First-principles data

compound  space group  case  functional  remark  result
beta-MgPd3  Pm-3m  averaged over orientations, single crystal with fully diffuse surfaces  r2SCAN + a Boltzmann size-effect model  not checked against measurements; its bulk resistivity comes from a calculation that missed its lab check  square-wire resistivity at 295 K (5 nm wide) 27.5 μΩ cm; square-wire resistivity at 295 K (10 nm wide) 18.3 μΩ cm; square-wire resistivity at 295 K (20 nm wide) 13.4 μΩ cm; square-wire resistivity at 295 K (50 nm wide) 10.3 μΩ cm
copper  Fm-3m, #225  H-N interstitial pair, supercell of 108 sites, d(H–N) = 5.07 Å, no host neighbors in common, CN(H–Cu) = 6, CN(N–Cu) = 6  PBEsol on rescaled r2SCAN geometries  not checked against measurements  binding energy (positive if they attract) -0.004 eV
amorphous InGaZnO4 of low density (5.24 g/cm³)  -  O atom (bonded to 1 Ga and 2 Zn; to 1 In, 1 Ga and 2 Zn without the defect; 2.40 Å from the defect) at an O vacancy (charge +2; the missing O was bonded to 2 Ga and 1 Zn; nearest metals Ga at 2.2 Å, Zn at 2.3 Å, Ga at 2.6 Å, Zn at 3.0 Å and Ga at 3.3 Å)  r2SCAN meta-GGA  not checked against measurements; a learned potential made the glass; the structure isn't a minimum in HSE06; includes a lasting rearrangement of the glass; without the cell's charged background, about 0.2 eV higher per unit of positive charge; with the core hole its sign may differ  initial-state O 1s binding-energy shift (relative to its element's mean in the defect-free film) 0.21 eV; initial-state O 1s binding-energy shift (relative to the same atom without the defect) -0.30 eV
gas-phase dissociative ionization e⁻ + MgMe → Mg⁺ + CH3 + 2 e⁻  -  -  B2GP-PLYP-D3(BJ)//ωB97X-D3(BJ)  not checked against measurements  thermochemical threshold energy at 0 K 8.57 eV
a-In–Ga–Zn–O with cation ratio In:Ga:Zn = 4:2:3  -  In atom (with a share of the trapped electrons; neighbours O at 2.15, 2.29 and 2.39 Å; nearest metal Zn at 2.67 Å; 1.36 Å from the defect) at an O vacancy (charge 0; the missing O was bonded to 1 In, 1 Ga and 1 Zn; nearest metals In at 1.4 Å, Zn at 1.9 Å, Zn at 2.7 Å, Ga at 3.1 Å and In at 3.4 Å)  r2SCAN ΔSCF  not checked against measurements; a learned potential made the glass  core-level In 3d binding-energy shift (relative to its element's mean in the defect-free film) -0.23 eV
SiO2 on Si(001) (model 3)  -  Si atom (bonded to 1 O at 1.66 Å and 3 Si at 2.29 to 2.61 Å; 1.4 Å from the defect's centre; 0.9 Å into the Si from the interface) at an O vacancy (charge 0; 0.4 Å into the Si from the interface) in a stack  PBEsol ΔSCF on HSE06 geometries  atoms' shifts narrowly missed their lab check; one small model of the interface; the frozen core made Si's shifts 12% too large in test molecules  core-level Si 2p binding-energy shift (relative to the same atom without the defect) -0.52 eV; initial-state part of the Si 2p shift (relative to the same atom without the defect) -0.03 eV; final-state (screening) part of the Si 2p shift (relative to the same atom without the defect) -0.49 eV
an isolated pair of neutral Se and Ta atoms  -  lowest electronic state found, relative to the separate atoms  scalar-relativistic r2SCAN  not checked against measurements  interaction energy (0.35 Å apart) 8522.2 eV; interaction energy (0.4 Å apart) 5791.2 eV; interaction energy (0.45 Å apart) 4074.0 eV; interaction energy (0.5 Å apart) 2929.8 eV; interaction energy (0.6 Å apart) 1538.3 eV; interaction energy (0.7 Å apart) 848.3 eV
AlF(CH$_3$CH(CH$_2$)CH$_3$)2 adsorbed on the mixed Al–Co termination of CoAl(110)  -  -  RPBE//rev-vdW-DF2  the same calculation in rev-vdW-DF2 missed its lab check; some starts fell apart, so it may be short-lived  adsorption energy (negative if bound) -0.15 eV; formation energy (against Al(s), CH4(g), HF(g) and H2(g)) 4.89 eV
gaseous Mg(thd)2  -  name: bis(2,2,6,6-tetramethyl-3,5-heptanedionato)magnesium  ωB97M-V without VV10//ωB97X-D3(BJ)  -  dipole moment 0.03 D
bare β-Ga$_2$O$_3$ (010) surface  -  -  PBEsol ΔSCF on r2SCAN+rVV10 geometries  its lab check passed, but had no case like this; the surface is metastable, as it has a lower form; its calibration, in a metal, may not carry over  core-level Ga 2p3/2 binding energy (interior line, about 4 Å deep, from the vacuum level, calibrated to one measured line) 1122.89 eV
tantalum  Im-3m, #229  interstitial B (B$_{\mathrm{i}}$), at the lowest point of the migration energy curve  RPBE  the same calculation in PBEsol missed its lab check  lowest principal value of the elastic dipole (positive if it expands the crystal) 8.8 eV; middle principal value of the elastic dipole (positive if it expands the crystal) 8.8 eV; highest principal value of the elastic dipole (positive if it expands the crystal) 18.2 eV
monoclinic HfO2  P21/c  Si on Hf's site next to interstitial O, charge +1, at a 3-fold site of O, C1 symmetry, local vibrational mode: the only one, mainly a stretch of O-O  PBEsol at r2SCAN's lattice  its lab check passed, but had no case like this  harmonic wavenumber 1030 cm-1
one Na atom on free-standing pristine monolayer 1T-HfS2  -  where it lands  r2SCAN+rVV10  -  Bader charge of Na 0.91 e; shortest Na-S distance 2.74 Å
the gas-phase reaction Ag(hfac)(vtms) → Ag(hfac) + SiMe3(vinyl)  -  hfac: hexafluoroacetylacetonato, vtms: vinyltrimethylsilane  r2SCAN-D4//PBE0-D3(BJ)  not checked against measurements  bond dissociation enthalpy at 298 K 155.4 kJ/mol
gaseous TaI2⁻  -  triplet, anion of: tantalum diiodide  PBE0-D3(BJ)//ωB97X-D3(BJ)  the singlet is spin-contaminated, so the true gap is probably about twice this; a ground state's spin is unsure  electronic energy of the singlet relative to the triplet 0.24 eV
interstitial chlorine in amorphous indium gallium zinc oxide (In:Ga:Zn = 5:1:3)  -  E$_F$ at the CBM, referenced to ½Cl$_2$  HISS  a learned potential made the glass; not checked against measurements  standard deviation over sites of the formation energy (charge -1) 0.43 eV